First-principles data

* Pb3HfNb2O9 (space group Cmmm), -1.2% biaxial strain in the (001) plane: GGA-PBEsol (remark: doubtful) energy relative to the unstrained cell 5.196 meV/atom
* tetragonal TiZr2Hf2N5 (space group I4mm), +3.6% shear strain between [001] and [110]: DFT-LDA mean distance to the nearest neighbour 2.176 Å, shortest distance from Zr to its first shell of neighbours 2.163 Å, longest distance from Zr to its first shell of neighbours 2.307 Å
* rhombohedral Al2GaInO6 (space group R3): GGA-PBEsol volume 9.8 Å³ per atom
* trigonal AlGa2In3As6 (space group P3m1): r²SCAN volume 25.6 Å³ per atom
* hexagonal NbTa2N3 (space group P-6m2), +0.8% uniaxial strain along [1-100]: MACE-MPA-0 (machine-learned potential) energy relative to the unstrained cell 1.158 meV/atom, uniaxial stress, positive in tension 4.267 GPa
* anatase-type ZrO2, +2% biaxial strain in the (001) plane, other dimensions held: GGA-PBEsol lowest optical phonon at the zone centre (negative if imaginary) 133.3 cm⁻¹, mean electronic relative permittivity 4.494, long-wavelength refractive index (mean over directions) 2.120, birefringence (extraordinary less ordinary index) -0.036 [lab value: unstrained ZrO2 (baddeleyite, P21/c): size of the birefringence = 0.07 (single crystal, at 589 nm); unstrained ZrO2 (phase not stated): refractive index = 2.2 (at 633 nm); unstrained ZrO2 (tetragonal, P42/nmc): electronic permittivity = 4.9 (orientation average)]
* tetragonal NiCo3Fe4 (space group P4/mmm), +1.12% shear strain between [100] and [001]: MEAM (force field) energy relative to the unstrained cell 0.660 meV/atom, shear stress 1.623 GPa
* tetragonal Ni6FeMn (space group P4/mmm), +1.5% biaxial strain in the (100) plane: r²SCAN net magnetic moment 1.34 μB per atom
* Ag2AuSn (space group Pm): MACE-MPA-0 (machine-learned potential) lowest optical phonon at the zone centre (negative if imaginary) 37.23 cm⁻¹
* CuSnO2 (space group P4mm): PBE+D3(BJ) volume 15.3 Å³ per atom
* tetragonal SnCdO2 (space group P4mm), at 1 GPa: r²SCAN+D3(BJ) (remark: without LO-TO splitting) highest zone-center phonon frequency 503 cm⁻¹
* Ge2SiN4 (space group Imma): GGA-PBE (remark: doubtful: it includes the strain energy of another functional's geometry) formation energy -0.27 eV per atom